Computed values

Within r2SCAN, CdMgSe2 (P4/mmm) (remark: without LO-TO splitting) is found to have an ω_max(Γ) of 176 cm-1.